Computed values

Formula	Symmetry	System	Functional	Effective mass of electrons [m₀]
SrCaSn2O6 (strontium calcium tin oxide)	No. 51	ordered Pmma structure with 67% unlike-atom pairs	DFT-LDA	0.38